Simulation summary

PBEsol gives Au2HgSiSSe3 (space group Cm) an a-axis lattice constant of 8.561 Å, a b lattice parameter of 8.033 Å, a c of 6.890 Å, a density of 7.862 g/cc, an average nearest-neighbor distance of 2.325 Å and a conventional unit-cell parameter β of 127.4 degrees. PBEsol predicts that the (10-10) surface of ScPdGa (space group P-62m) (12.6 Å film) has a D(E) averaged from about 0.2 eV below to about 0.2 eV above E_F of 0.691 states/eV per atom. optPBE-vdW predicts that Ti substituting for Sc in ScIrGa2 (space group P21/m) (1 in 8) has a D(E) averaged from about 0.4 eV below to about 0.4 eV above E_F of 0.587 states/eV per atom. r2SCAN+rVV10 predicts that Mn substituting for Ti (next to 1 Rh, 1 Ta and 9 Ti) in Ti8Ta2Rh (space group P-1) (1 in 24) (remark: doubtful: it includes the strain energy of another functional's geometry) has a substitutional energy of 0.21 eV. MS0 predicts that a V_{Sr}⁰ center (13-fold site) in AgInSr6 (space group C2/m) (32-atom cell) has a D(E) averaged from about 0.4 eV below to about 0.4 eV above E_F of 0.948 states/eV per atom. PBEsol predicts that In6LaY2(10-10) surface (space group P6/mmm) (22.1 Å film) (remark: doubtful) has a D(E) averaged from about 0.2 eV below to about 0.2 eV above E_F of 0.529 states/eV per atom. r2SCAN+D3(BJ)-ATM gives CdSTe2Zn2(100) surface (space group I-4m2) (6.3 Å film) an ionisation energy of 5.30 eV. r2SCAN predicts that a (110) film of HfInNiPt (about 9 Å thick, with Ga for the outermost In) has a workfunction of 4.21 eV. rMS-RPBEl predicts that AgPt(010) surface (space group Pmmn) (7.1 Å film) has a workfunction of 4.96 eV. SevenNet-0 (machine-learned potential) gives a V_{Au}⁰ center (next to 2 Ag, 3 Au and 7 Zn) in Ag2Au5Zn5 (space group C2/m) (36-atom cell, from the pure elements) an E_f of 0.68 eV. rVV10 gives MoSeTe (space group Imm2) a computed VBM–CBM gap of 0.69 eV. r2SCAN predicts that a Br_{i}⁰ center in Ba4Br2PdPt (space group P2/m) (32-atom cell) has a D(E) averaged from about 0.4 eV below to about 0.4 eV above E_F of 0.500 states/eV per atom.